Compound & Space group & Functional & D(E) averaged from about 0.4 eV below to about 0.4 eV above EF [states/eV per atom] \\
\hline
CaYSc2Se4 & P2/m & r2SCAN meta-GGA & 0.511 \\